DFT results

| Compound | Space group | System | Theory | Result |
|---|---|---|---|---|
| La2Zn3InAl4 | P-4m2 | neutral Al-on-La antisite, 30-atom cell | PBEsol | D(E) averaged from about 0.4 eV below to about 0.4 eV above EF 0.309 states/eV per atom |
| ordered NbW0.5Mo0.5 | - | (110)-oriented slab, approximately 9 Å thick, with Ta on the outermost Mo sites | PBEsol | average nearest-neighbor distance 2.725 angstrom; out-of-plane distance between the outermost atoms 6.820 angstrom; nearest-neighbor distance between a substituted site and the rest of the film 2.793 angstrom |
| trigonal SrRuTeO6 | No. 149 | - | HSE06 | theoretical widest gap in the density of states around EF 1.903 eV; theoretical energy of the lowest unoccupied state relative to the highest occupied state 1.903 eV; maximum atom-resolved spin moment 1.338 μ_B |
| rhombohedral Hf4InTe8 | No. 166 | neutral Hf vacancy (site 2 of 2), 26 atoms per supercell | optB88-vdW | D(E) averaged from about 0.4 eV below to about 0.4 eV above EF 0.396 states/eV per atom |